| formula | system | method | remark | result |
|---|---|---|---|---|
| interstitial H near the interfaces of the HfO₂/SiO₂/Si(110) structure | 2.7 Å into the amorphous SiO2 from interface 4, the lower (110) face of Si against SiO2, bonded to 1 O at charge +1, bonded to 1 H at charge -1 | r2SCAN | one site in one model; a metastable level in HSE06; the defect moves or rebonds away from this site; its depth differs with its charge; the same calculation in HSE06 missed its lab check | +1/0 CTL with respect to the VBM of Si 0.46 eV |
| near-interface N vacancy in Si₄O₅N₂/Si(001) | within a-Si₄O₅N₂, 3.7 Å beyond interface 2, first shell of 3 Si | TASK | one site in one model; one charge is only metastable; the defect moves or rebonds away from this site; the same calculation in HSE06 missed its lab check | +1/0 CTL with respect to the VBM of Si 1.72 eV; +1/-1 CTL with respect to the VBM of Si 1.25 eV |
| Si dangling bond (backed by two Si and one O) with P in place of the Si near the interface of HfO2 on Si(001) | 0.5 Å below the upper HfO₂/Si(001) interface (interface 1), in the Si | HSE06 | one site in one model; this method missed its lab check | 0/-2 CTL with respect to the VBM of Si 1.03 eV |
| interstitial H near the interface of SiO2 on Si(001) | 7.1 Å into the Si from interface 1, bonded to 2 Si at charge +1, bonded to 1 Si at charge -1 | HSE06 | one site in one model; a metastable level; its depth differs with its charge; this method missed its lab check | 0/-1 CTL with respect to the VBM of Si 0.67 eV; separation of the Si conduction-band bottom from the 0/-1 charge-state transition level, E_CBM − ε 0.46 eV; thermodynamic transition level ε(0/-1) relative to the valence band maximum of amorphous SiO₂ 4.28 eV; trap depth below the conduction band of amorphous SiO₂, 0/-1 transition 3.19 eV |
| a Ge vacancy near the interface of pseudomorphic Si0.5Ge0.5 on Si(001) | 7.8 Å into the Si0.5Ge0.5 from interface 1, at a site bonded to 2 Ge + 2 Si | HSE06 | one site in one model; a nearby site is lower; a lower state of another sort isn't counted; this method missed its lab check | -1/-2 CTL with respect to the VBM of Si 0.98 eV; separation of the Si conduction-band bottom from the -1/-2 charge-state transition level, E_CBM − ε 0.15 eV |
| N dangling bond (backed by two Si) near the interface of Si₃N₄ on Si(001) | 0.1 Å into the a-Si₃N₄ from interface 2 | HISS | one site in one model; one charge is only metastable; the glass itself may hold the carrier; the same calculation in HSE06 missed its lab check | +1/0 CTL with respect to the VBM of Si -0.63 eV |
| O vacancy near an interface of the Hf₀.₅Zr₀.₅O₂/SiO₂/Si(001) stack | 4.7 Å into the amorphous Hf0.5Zr0.5O2 from interface 3, the second interface of SiO2 with Hf0.5Zr0.5O2, at a site bonded to 2 Hf + 1 Zr | TASK | one site in one model; a metastable level in HSE06; the glass itself may hold the carrier; includes a wider rearrangement of the stack; not converged with the cell's size; a lower structure may be missing; the same calculation in HSE06 missed its lab check | +2/+1 CTL with respect to the VBM of Si 0.88 eV |
| Si_2O≡Si dangling bond near the interface in Si(001)/SiO₂/Al₂O₃ | 0.5 Å inside the Si from interface 4, where its bottom (001) surface meets SiO₂ | r2SCAN | one site in one model; one charge is only metastable; the same calculation in HSE06 failed its lab check | 0/-1 CTL with respect to the VBM of Si 1.03 eV |
| interstitial H near the interface of pseudomorphic Si0.75Ge0.25 on Si(001) | 6.8 Å into the Si from interface 1, bonded to 2 Si at charge +1, bonded to 1 Si at charge -1 | HSE06 | one site in one model; a metastable level; this method missed its lab check | 0/-1 CTL with respect to the VBM of Si 0.64 eV; separation of the Si conduction-band bottom from the 0/-1 charge-state transition level, E_CBM − ε 0.49 eV |